First-principles data

amorphous Al2O3 with 7.2 OH per nm², surface Al atom (bonded to 5 O, and to N of the adsorbate; 1.8 Å below the adsorbate-free surface's top heavy atom) beside intact adsorbed W(NtBu)2(NMe2)2, coverage 0.45 per nm² by r²SCAN ΔSCF on r²SCAN+rVV10 geometries (remark: its lab check passed, but had no case like this; one small patch, and a learned potential made the glass; the surface is metastable, as it has a lower form; at best metastable, as a reacted form is lower) => Al 2p3/2 binding energy shift relative to the substrate peak 0.22 eV, initial-state term of ΔEB(Al 2p3/2) relative to the substrate line 0.34 eV, final-state (screening) contribution to the Al 2p3/2 binding energy shift from the substrate line -0.12 eV